Simulation summary

According to DFT (r2SCAN), Ti grain-boundary diffusion in fcc Ir along the Σ5 (210)[001] symmetric tilt boundary (remark: this method missed its lab check) has a migration barrier of the pair of substitutional Ti and a vacancy on Ir sites (along [001]) of 1.69 eV, a migration barrier of the pair of substitutional Ti and a vacancy on Ir sites (along [1-20]) of 1.88 eV, a migration barrier of the Ti interstitial or interstitialcy (along [001]) of 1.53 eV and a migration barrier of the Ti interstitial or interstitialcy (along [1-20]) of 1.89 eV.